First-principles data

| Compound | Symmetry | Case | Method | Remark | Result |
|---|---|---|---|---|---|
| NaCl-type SnSe | - | Co_Sn defect, 6.25% Co substitution | PBEsol | doubtful: the moment doesn't fit the electron count, so bands are partly filled on this k-mesh | net μ_spin per cell 2.737 μB; maximum atom-resolved spin moment 1.932 μB |
| Li2Sb | P31c | Cu substituting for Li (13-fold site), 1 in 36 | r²SCAN | doubtful | substitution energy E_sub 1.63 eV |
| Heusler NbNi2Sn | - | Ga_Sn defect, on 1 of 8 sublattice sites | LDA | doubtful | mean density of states in a window of roughly ±0.4 eV centred on EF 0.628 states/eV per atom |
| HfTi2In | P4/mmm | neutral Hf-on-In antisite, 32-atom cell, from the pure elements | HSE06 | doubtful: it includes the strain energy of another functional's geometry | defect formation enthalpy ΔHf 1.00 eV |